With SevenNet-l3i5 (machine-learned potential), we obtain for ordered Zn₀.₂₅Cd₀.₇₅O [P4̄3m] a Debye characteristic temperature from elastic data of 257.4 K.
With MACE-MPA-0 (machine-learned potential), we obtain for KRb₃SeS₄ [R3m] a Debye characteristic temperature from elastic data of 152.5 K.
With SevenNet-0+D3(BJ) (machine-learned potential), we obtain for In3Ga2Sb5 [C2] a Debye characteristic temperature from elastic data of 155.2 K.
Calculations on WIrO₄ [Cmmm] with DFT-PBEsol yield a Debye characteristic temperature from elastic data of 435.4 K.